Simulation summary

At the DFT (PBE) level, a thin (110)-oriented layer of W (about 11 Å thick, with Ag for the outermost W) shows a WF of 4.6 eV. According to hybrid DFT (HSE06), a two-dimensional structure of tetradymite-type Sb2SeTe2 (1 layer) has an E_vac − E_CBM of 4.1 eV.